La2Sc2Si2O (space group #139) by r²SCAN -> wavelength at the reflectance minimum 400 nm, reflectance at the local minimum of the reflection spectrum 40 %
Cr3Rh3Ir2 (space group #71) by r²SCAN -> wavelength at the reflectance minimum 510 nm, reflectance at the local minimum of the reflection spectrum 62 %
Ni3In2Se2 (space group R-3m) by r²SCAN -> wavelength at the reflectance minimum 440 nm, reflectance at the local minimum of the reflection spectrum 41 %
Mg4Pd2CuAg (space group #166) by r²SCAN -> wavelength at the reflectance minimum 530 nm, reflectance at the local minimum of the reflection spectrum 55 %
Zr2Se3 (space group #15) by r²SCAN -> wavelength at the reflectance minimum 600 nm, reflectance at the local minimum of the reflection spectrum 21 %
Mg2Pd3Bi2 (space group R3m) by r²SCAN -> wavelength at the reflectance minimum 720 nm, reflectance at the local minimum of the reflection spectrum 39 %
NbPd4Pt4 (space group #139) by r²SCAN -> wavelength at the reflectance minimum 620 nm, reflectance at the local minimum of the reflection spectrum 63 %
MnCuAuZn (space group #216) by r²SCAN -> wavelength at the reflectance minimum 470 nm, reflectance at the local minimum of the reflection spectrum 32 %
LaPt2Sb2 (space group #11) by r²SCAN -> wavelength at the reflectance minimum 740 nm, reflectance at the local minimum of the reflection spectrum 45 %
Y2ScMg (space group #123) by r²SCAN -> wavelength at the reflectance minimum 610 nm, reflectance at the local minimum of the reflection spectrum 47 %
MgCu5Al2 (space group #141) by r²SCAN -> wavelength at the reflectance minimum 650 nm, reflectance at the local minimum of the reflection spectrum 40 %
PrRuSi (space group #129) by r²SCAN -> wavelength at the reflectance minimum 650 nm, reflectance at the local minimum of the reflection spectrum 41 %